Calculated properties

At the r2SCAN+rVV10 level, CdZnTe₂ (I-42d) shows a Vzz at the Te nucleus of -2.05 ×10²¹ V/m² and an EFG asymmetry (Te) of 0.38.
According to r²SCAN, Ti₅Rh₄In (P4/mmm) has a NN Ti–Rh separation of 2.63 angstrom and a distance between nearest indium atoms of 2.95 angstrom.
At the r2SCAN+U level, YRhNpO₆ (P-31c) shows a NN Rh–O separation of 2.03 angstrom, a NN Np–O separation of 2.08 angstrom and a NN Y–O separation of 2.28 angstrom.
According to r2SCAN+rVV10, Na2PmErTe4 (P2/m) (remark: 4f levels left out) has a calculated bandgap energy of 1.39 eV.
At the r2SCAN shifted to the HSE06 gap+SOC level, Cs₂SrPbCl₆ (Fm-3m) shows a photon energy at which the direct absorption coefficient reaches 10 μm⁻¹ of 4.61 eV, a coefficient of direct absorption for 589 nm light of 0.00 per μm and an ideal solar cell efficiency for a 0.5 μm thick absorber with direct absorption only of 0.0 %.
According to r²SCAN, MoRh₄Pt₄ (P1) has a plasma frequency of 3.94 eV, a vF,rms of 2.88 ×10⁵ m/s, an electrical resistivity times electron MFP of 10.0 ×10⁻¹⁶ Ω m², a lowest plasma frequency ωp of 3.55 eV, a largest principal plasma frequency of 4.19 eV and a resistivity–mean free path product along the best axis of 9.12 ×10⁻¹⁶ Ω m².
At the r²SCAN level, Sc₃Pd₇Si₄ (C2/m) shows a colour parameter L* of 78, an a* of -2, a yellowness (b*) of 4 and a colour coordinate C* (CIELAB) of 4.
At the r²SCAN level, CaRh₁₂B₆ (R-3m) shows a plasma frequency of 3.10 eV, a vF,rms of 2.43 ×10⁵ m/s, an electrical resistivity times electron MFP of 14.0 ×10⁻¹⁶ Ω m², a lowest plasma frequency ωp of 2.95 eV, a largest principal plasma frequency of 3.36 eV and a resistivity–mean free path product along the best axis of 13.0 ×10⁻¹⁶ Ω m².
At the r2SCAN+rVV10 level, KZnSnTe3 (P21/m) shows an average K Bader charge of 0.80 e, an average Zn Bader charge of 0.56 e, an average Sn Bader charge of 0.82 e and an average Te Bader charge of -0.72 e.
At the r2SCAN+U shifted to the HSE06 gap level, MgNi₂O₄ (P-1) shows a calculated optical absorption onset relative to Eg of 0.06 eV, a photon energy at which the direct absorption coefficient reaches 10 μm⁻¹ of 2.70 eV, a coefficient of direct absorption for 589 nm light of 2.3 per μm and an ideal solar cell efficiency for a 0.5 μm thick absorber with direct absorption only of 19.9 %.
At the r2SCAN+U level, RbLiUBr5 (C2/c) shows an energy above hull (E_hull) of 41 meV atom⁻¹ and a crystal density of 4.01 g/cm³.
According to r²SCAN, Nb₄MoSn₂Si (I4/mcm) has an interband ε2 averaged over 800–2500 nm of 44.